{"compound": "Ru(0001), with a full layer of H in fcc hollows", "system": "surface Ru atom (bonded to 3 H and 9 Ru, and to Si of the adsorbate; 0.2 Å above the adsorbate-free surface's top heavy atom) beside intact adsorbed SiCl2, coverage 0.99 per nm²", "method": "r²SCAN+rVV10", "remark": "a bond of the surface opens", "shortest Ru–H bond length [Å]": 1.68, "largest bonded Ru–H distance [Å]": 1.84, "shortest Ru–Ru bond length [Å]": 2.69, "d_max(Ru–Ru) [Å]": 2.78, "interatomic distance of the Ru-Si bond (substrate to adsorbate) [Å]": 2.49}